Calculations on Ni$_2$SiGe$_2$ in P6$_3$/mmc, hexagonal with PBE yield a cell volume per atom of 14.4 Å^3/atom.

Calculations on Cs5RbF6 in P-3m1 with PBEsol yield a cell volume per atom of 25.6 Å^3/atom.

With PET-OMat-S (machine-learned potential), we obtain for ErNbC$_2$ in R-3m, rhombohedral a cell volume per atom of 13.1 Å^3/atom.

Calculations on PbSi$_4$Ge$_5$ in I-4m2, tetragonal (+2% biaxial strain in the (001) plane) with PET-OMAD-S (machine-learned potential) yield a cell volume per atom of 23.4 Å^3/atom.